Simulation summary

elemental silicon, complex formed by a B substitutional and an In substitutional, charge 0, C3v symmetry, atom: the defect's B, with 3 Si and 1 In as neighbours / r²SCAN (remark: the structure may be metastable in r2SCAN; the ground state's spin is unsure; a nearby empty level may soften the modes too much) / largest principal self-force constant with all other atoms frozen 15.3 eV/Å² / intermediate principal value of the onsite force-constant tensor Φ_ii (all other atoms clamped) 14.3 eV/Å² / on-site IFC (softest axis, other atoms fixed) 5.36 eV/Å²
zinc-blende Si0.5Ge0.5 (F-43m), N-for-Si substitution, an ordered alloy, charge +1, Td symmetry, atom: the defect's N, with 4 Ge as neighbours / r²SCAN / largest principal self-force constant with all other atoms frozen 8.11 eV/Å² / intermediate principal value of the onsite force-constant tensor Φ_ii (all other atoms clamped) 8.09 eV/Å² / on-site IFC (softest axis, other atoms fixed) 8.06 eV/Å²
baddeleyite-type hafnium dioxide, complex formed by a Ca-for-Hf substitution and a N-for-O substitution, charge 0, at a 3-fold site of O, C1 symmetry, atom: the defect's N, with 1 O, 2 Hf and 1 Ca as neighbours / r²SCAN / largest principal self-force constant with all other atoms frozen 29.2 eV/Å² / intermediate principal value of the onsite force-constant tensor Φ_ii (all other atoms clamped) 11.5 eV/Å² / on-site IFC (softest axis, other atoms fixed) 7.69 eV/Å²
2H-tungsten disulphide (P63/mmc), C-for-S substitution, 2H polytype, at the measured lattice, charge 0, C3v symmetry, atom: the defect's C, with 3 W as neighbours / r²SCAN / largest principal self-force constant with all other atoms frozen 18.8 eV/Å² / intermediate principal value of the onsite force-constant tensor Φ_ii (all other atoms clamped) 18.4 eV/Å² / on-site IFC (softest axis, other atoms fixed) 17.2 eV/Å²
monoclinic zirconium oxide, complex formed by a Ge-for-Zr substitution and a N-for-O substitution, charge +3, at a 3-fold site of O, C1 symmetry, atom: the defect's N, with 2 O, 1 Ge and 1 Zr as neighbours / r²SCAN / largest principal self-force constant with all other atoms frozen 35.2 eV/Å² / intermediate principal value of the onsite force-constant tensor Φ_ii (all other atoms clamped) 22.0 eV/Å² / on-site IFC (softest axis, other atoms fixed) 17.2 eV/Å²
β-trisilicon tetranitride, complex formed by an O-for-N substitution and a P-for-Si substitution, charge 0, Cs symmetry, atom: the defect's O, with 2 Si as neighbours / r²SCAN / largest principal self-force constant with all other atoms frozen 46.2 eV/Å² / intermediate principal value of the onsite force-constant tensor Φ_ii (all other atoms clamped) 16.1 eV/Å² / on-site IFC (softest axis, other atoms fixed) 7.58 eV/Å²
gallium(III) nitride, complex formed by a S-for-N substitution and interstitial N, charge 0, Cs symmetry, atom: the defect's S, with 1 N and 3 Ga as neighbours / r²SCAN / largest principal self-force constant with all other atoms frozen 38.3 eV/Å² / intermediate principal value of the onsite force-constant tensor Φ_ii (all other atoms clamped) 29.2 eV/Å² / on-site IFC (softest axis, other atoms fixed) 2.49 eV/Å²
sapphire (aluminium oxide), complex formed by a C-for-O substitution and a N-for-O substitution, charge +3, C1 symmetry, atom: the defect's N, with 1 C and 3 Al as neighbours / r²SCAN / largest principal self-force constant with all other atoms frozen 57.9 eV/Å² / intermediate principal value of the onsite force-constant tensor Φ_ii (all other atoms clamped) 26.7 eV/Å² / on-site IFC (softest axis, other atoms fixed) 12.5 eV/Å²
low quartz (silicon dioxide), complex formed by a F-for-O substitution and a vacancy on the Si sublattice, charge 0, C1 symmetry, atom: the defect's O, with 1 O and 1 Si as neighbours / r²SCAN / largest principal self-force constant with all other atoms frozen 30.6 eV/Å² / intermediate principal value of the onsite force-constant tensor Φ_ii (all other atoms clamped) 19.8 eV/Å² / on-site IFC (softest axis, other atoms fixed) 4.53 eV/Å²
ordered Hf0.5Zr0.5O2 (Pc), interstitial H, polar orthorhombic phase, Hf and Zr in alternate (001) planes, charge +1, C1 symmetry, atom: the defect's H, with 1 O, 1 Zr and 1 Hf as neighbours / r²SCAN / largest principal self-force constant with all other atoms frozen 44.5 eV/Å² / intermediate principal value of the onsite force-constant tensor Φ_ii (all other atoms clamped) 3.28 eV/Å² / on-site IFC (softest axis, other atoms fixed) 2.31 eV/Å² / E_ZP(H) − E_ZP(D) in the harmonic approximation 92 meV
β-gallia, interstitial H, charge +1, Cs symmetry, atom: the defect's H, with 1 O as neighbours / r²SCAN / largest principal self-force constant with all other atoms frozen 14.0 eV/Å² / intermediate principal value of the onsite force-constant tensor Φ_ii (all other atoms clamped) 6.99 eV/Å² / on-site IFC (softest axis, other atoms fixed) 6.71 eV/Å² / E_ZP(H) − E_ZP(D) in the harmonic approximation 83 meV
germanium, complex formed by a N substitutional and a P substitutional, at the measured lattice, charge 0, C3v symmetry, atom: the defect's P, with 3 Ge as neighbours / r²SCAN / largest principal self-force constant with all other atoms frozen 10.8 eV/Å² / intermediate principal value of the onsite force-constant tensor Φ_ii (all other atoms clamped) 10.8 eV/Å² / on-site IFC (softest axis, other atoms fixed) 6.40 eV/Å²
Cu2O (Pn-3m), interstitial H next to interstitial H, charge 0, C1 symmetry, atom: the defect's H nearest to O, with 1 O as neighbours / r²SCAN (remark: the structure may be metastable in r2SCAN; the defect has a further local mode, which wasn't calculated) / largest principal self-force constant with all other atoms frozen 39.7 eV/Å² / intermediate principal value of the onsite force-constant tensor Φ_ii (all other atoms clamped) 3.06 eV/Å² / on-site IFC (softest axis, other atoms fixed) 1.04 eV/Å² / E_ZP(H) − E_ZP(D) in the harmonic approximation 83 meV
4H-SiC (P63mc), Ti on Si's site next to interstitial C, 4H polytype, charge +2, Cs symmetry, atom: the defect's C, with 1 C, 1 Si and 1 Ti as neighbours / r²SCAN / largest principal self-force constant with all other atoms frozen 64.1 eV/Å² / intermediate principal value of the onsite force-constant tensor Φ_ii (all other atoms clamped) 15.1 eV/Å² / on-site IFC (softest axis, other atoms fixed) 7.89 eV/Å²
zinc(II) oxide, complex formed by a Cu-for-Zn substitution and a F-for-O substitution, charge +1, Cs symmetry, atom: the defect's F, with 3 Zn and 1 Cu as neighbours / r²SCAN / largest principal self-force constant with all other atoms frozen 6.07 eV/Å² / intermediate principal value of the onsite force-constant tensor Φ_ii (all other atoms clamped) 5.85 eV/Å² / on-site IFC (softest axis, other atoms fixed) 2.74 eV/Å²
cubic Y2O3 (Ia-3), Al on Y's site next to interstitial H, charge +1, C1 symmetry, atom: the defect's Al, with 4 O and 1 H as neighbours / r²SCAN (remark: the structure may be metastable in r2SCAN) / largest principal self-force constant with all other atoms frozen 21.8 eV/Å² / intermediate principal value of the onsite force-constant tensor Φ_ii (all other atoms clamped) 21.1 eV/Å² / on-site IFC (softest axis, other atoms fixed) 17.2 eV/Å²
indium gallium zinc oxide (P2/m), complex formed by a Mg-for-Zn substitution and interstitial H, Ga and Zn ordered in rows, charge +1, C1 symmetry, atom: the defect's H, with 1 O as neighbours / r²SCAN / largest principal self-force constant with all other atoms frozen 46.7 eV/Å² / intermediate principal value of the onsite force-constant tensor Φ_ii (all other atoms clamped) 2.61 eV/Å² / on-site IFC (softest axis, other atoms fixed) 1.52 eV/Å² / E_ZP(H) − E_ZP(D) in the harmonic approximation 88 meV
wurtzite AlN (P63mc), interstitial H next to interstitial H, charge 0, C3v symmetry, atom: one of the defect's two H, with 1 H as neighbours / r²SCAN / largest principal self-force constant with all other atoms frozen 36.4 eV/Å² / intermediate principal value of the onsite force-constant tensor Φ_ii (all other atoms clamped) 2.06 eV/Å² / on-site IFC (softest axis, other atoms fixed) 2.04 eV/Å² / E_ZP(H) − E_ZP(D) in the harmonic approximation 72 meV
aluminium arsenide, complex formed by an O-for-As substitution and a Si-for-Al substitution, charge +1, C3v symmetry, atom: the defect's O, with 3 Al as neighbours / r²SCAN / largest principal self-force constant with all other atoms frozen 11.0 eV/Å² / intermediate principal value of the onsite force-constant tensor Φ_ii (all other atoms clamped) 11.0 eV/Å² / on-site IFC (softest axis, other atoms fixed) 5.63 eV/Å²